First-principles data

[DFT-HSE06] Li7Cu (Cmmm), +1.5% shear strain between [010] and [100] (remark: doubtful: it relaxed to a cell whose proportions differ from the given one's by over 8%): density of states N(E) averaged over approximately E_F ± 0.2 eV = 0.364 states/eV per atom, ΔE vs. the undeformed cell = 0.250 meV atom⁻¹, shear stress σ_s = 0.238 GPa
[optPBE-vdW] LaFe2Ga (P63/mmc), on the lattice of LaFe2Si: magnetic moment = 0.58 μ_B/atom